Cu2Se (space group P21/c, No. 14), (100) surface plane | r²SCAN+rVV10 | ionization energy: 4.65 eV
Ti3TaO8 (space group P-4m2, No. 115) | r2SCAN meta-GGA | least plasma energy over polarisations: 0.08 eV | ratio of the second-greatest to the greatest of the three principal plasma energies: 1 | share of sunlight that a flat surface absorbs: 79 % | transmittance of daylight through a film 10 nm thick: 93 % | plasmonic quality −ε1/ε2 at 633 nm: 0.00 | reflectance at 633 nm: 10 %